When a surface Mg atom (bonded to 5 O, and to N of the adsorbate; 0.2 Å above the adsorbate-free surface's top heavy atom; one of 3 alike) beside intact adsorbed Zr(NMe2)4 on pristine MgO(100) (θ = 0.71 nm⁻²) is calculated with HSE06 ΔSCF on r2SCAN+rVV10 geometries (remark: its lab check passed, but had no case like this; its calibration, in a metal, may not carry over), the Mg 2p3/2 core-level binding energy (CLBE, from the surface's pre-adsorption vacuum level, aligned to one measured peak) is 53.56 eV. We ran PBEsol ΔSCF on r2SCAN+rVV10 geometries on a Mg atom (bonded to 3 C, and to 3 O of the surface) of intact adsorbed MgCp2 on bare monoclinic HfO2(-111) (coverage 0.76 per nm²) (remark: its lab check passed, but had no case like this; partly dissociated, with a bond stretched by over 18%; its calibration, in a metal, may not carry over) and found that its Mg 2p3/2 core-level binding energy (CLBE, from the surface's pre-adsorption vacuum level, aligned to one measured peak) is 55.22 eV.